| compound | system | functional | remark | result |
|---|---|---|---|---|
| non-crystalline Ga-Zn oxide of metal composition Ga:Zn = 2:1 | Zn atom (bonded to 4 O; 2.69 Å from the defect) at interstitial H (charge -1; as a hydroxyl; nearest metals Ga at 2.4 Å, Zn at 2.7 Å, Ga at 2.8 Å, Ga at 3.0 Å and Ga at 3.0 Å) | LAK on r2SCAN geometries | such values missed their lab check; a learned potential made the glass; metals trap two of the electrons | electric quadrupole interaction constant C_Q(⁶⁷Zn) 22.8 MHz |
| a-Ga2O3 | H on metal at interstitial H (charge -1) | LAK on r2SCAN geometries | such values missed their lab check, which had only other elements; a learned potential made the glass; some sites aren't minima in HSE06; some sites include a lasting rearrangement of the glass; most sites probably have a lower form | mean magnitude of the ²H quadrupolar coupling constant C_Q over 33 sites 0.080 MHz; minimum magnitude of the ²H quadrupolar coupling constant C_Q over 33 sites 0.044 MHz; maximum magnitude of the ²H quadrupolar coupling constant C_Q over 33 sites 0.109 MHz; standard deviation (1σ) of the magnitude of the ²H quadrupolar coupling constant C_Q over 33 sites 0.016 MHz; ²H NQCC magnitude abs(C_Q), averaged over the 17 sites where it is bonded to 1 Ga 0.084 MHz; ²H NQCC magnitude abs(C_Q), averaged over the 16 sites where it is bonded to 2 Ga 0.075 MHz |